r²SCAN predicts that La2ZnPtO6 [P21/c] has a minimum distance between any two atoms of 2.026 Å.
r²SCAN gives a neutral As vacancy (site 4 of 4) in ordered In0.875Ga0.125As [Cmm2, orthorhombic] (32-site supercell) a mean outward relaxation of the nearest neighbours around the defect of -0.167 Å and a maximum host-atom displacement of 0.674 Å.
DFT-LDA predicts that IrPd2AgO6 [R3, rhombohedral] (remark: doubtful: it includes the strain energy of another functional's geometry) has an E_f of -0.7 eV/atom.
PBEsol+SOC gives Gd2B3C2 [Cmmm, orthorhombic] a net magnetization of 2.0 μ_B/atom.